Q: What does r2SCAN meta-GGA give for orthorhombic CrAu14In [Amm2]?
A: The 3d-projected local density of states at the Fermi level per eV per chromium atom is 0.38, the 5d-projected local density of states at the Fermi level per eV per gold atom is 0.085, the 5s-projected local density of states at the Fermi level per eV per indium atom is 0.089 and the 5p-projected local density of states at the Fermi level per eV per indium atom is 0.46.